ωB97M-V/C-PCM//B3LYP-D4 gives the aqueous cleavage of the Zr-O bond of Zr(OSiH3)2(OH)-OSiH3 (a cluster model of a silicate of Zr) by HF with H3O⁺ (3 further explicit waters, etchant at 1 mol/L, its parts already together, a path on which the metal first binds the new group) (remark: this method missed its lab check; includes the metal's uptake of water; the metal may hold too few waters; forms with a further bridge, which can be much lower, were left out) a Gibbs free energy of the reactant complex relative to the separated reactants at 25 °C of -76.8 kJ/mol, a first transition-state free energy referenced to the reactants at infinite separation (zirconium–fluorine bond formation, 25 °C) of -56.3 kJ/mol, a Gibbs energy change at 25 °C from the separated reactants to the first intermediate (bond uncleaved, metal bearing a new group other than water) of -58.6 kJ/mol, a ΔG‡ of TS2 (2 H transfers) measured from the separated reactants at 25 °C of -49.6 kJ/mol, a Gibbs free energy of the second intermediate (bond intact, new non-water ligand on the metal) relative to the separated reactants at 25 °C of -104.2 kJ/mol and a Gibbs free energy of the third intermediate (bond intact, new non-water ligand on the metal) relative to the separated reactants at 25 °C of -96.7 kJ/mol.
ωB97M-V/C-PCM//B3LYP-D4 predicts that the aqueous cleavage of the Ti-O bond of Ti(OH)3-OTi(OH)3 (a cluster model of TiO2) by H3PO4 (no further explicit waters, etchant at 1 mol/L, a path on which the metal first binds the new group) (remark: this method missed its lab check; includes the metal's uptake of water; the metal may hold too few waters; forms with a further bridge, which can be much lower, were left out) has a Gibbs free energy of the reactant complex relative to the separated reactants at 25 °C of -6.4 kJ/mol, a first transition-state free energy referenced to the reactants at infinite separation (titanium–oxygen bond formation, 25 °C) of -12.9 kJ/mol, a Gibbs energy change at 25 °C from the separated reactants to the first intermediate (bond uncleaved, metal bearing a new group other than water) of -19.6 kJ/mol, a Gibbs energy at 25 °C of the second transition state, where the titanium–oxygen bond forms, referenced to infinitely separated reactants of -25.8 kJ/mol, a Gibbs free energy of the second intermediate (bond intact, new non-water ligand on the metal) relative to the separated reactants at 25 °C of -33.1 kJ/mol and a ΔG(TS3, Ti–O cleavage) vs. separated reactants at 25 °C of 20.9 kJ/mol.
LC-ωPBE-D3(BJ)/SMD//B3LYP-D4 predicts that the wet-etch step in which aqueous HF2⁻ and NH4⁺ together break the Si-Ge bond of the SiGe model SiH(OH)2-GeH3 (3 further explicit waters, etchant at 1 mol/L, its parts already together, associative path) (remark: this method missed its lab check) has a Gibbs free energy of the reactant complex relative to the separated reactants at 25 °C of 18.6 kJ/mol, a first transition-state free energy referenced to the reactants at infinite separation (silicon–fluorine bond formation, 25 °C) of 52.8 kJ/mol, a free energy of intermediate 1 (adduct) at 25 °C with respect to the separated reactants of 32.0 kJ/mol, a ΔG(isolated reactants → transition state 2) for cleavage of the Si–Ge bond at 25 °C of 67.1 kJ/mol, a Gibbs energy of the 2nd intermediate with respect to the infinitely separated reactants at 25 °C (bond ruptured, new group attached to the centre) of 40.6 kJ/mol and a Gibbs free energy of the product complex relative to the separated reactants at 25 °C of -88.6 kJ/mol.
PBE0-D3(BJ)/SMD//B3LYP-D4 predicts that Hf–O bond cleavage in Hf(OH)F2-OHf(OH)3 (a cluster model of HfO2) by HF2⁻ in aqueous solution (3 further explicit waters, etchant at 1 mol/L, a path on which the metal first binds the new group) (remark: this method missed its lab check; includes the metal's uptake of water; the metal may hold too few waters; forms with a further bridge, which can be much lower, were left out) has a Gibbs free energy of the reactant complex relative to the separated reactants at 25 °C of -71.9 kJ/mol, a Gibbs energy of activation for TS1 measured from the separated reactants (Hf-F formation and H transfer, 25 °C) of -60.3 kJ/mol, a Gibbs energy change at 25 °C from the separated reactants to the first intermediate (bond uncleaved, metal bearing a new group other than water) of -133.1 kJ/mol, a Gibbs energy change from the separated reactants to transition state 2 (formation of the Hf–F bond accompanied by hydrogen transfer) at 25 °C of -93.8 kJ/mol, a Gibbs free energy of the second intermediate (bond intact, new non-water ligand on the metal) relative to the separated reactants at 25 °C of -167.2 kJ/mol and a ΔG(TS3, Hf–O cleavage) vs. separated reactants at 25 °C of -105.0 kJ/mol.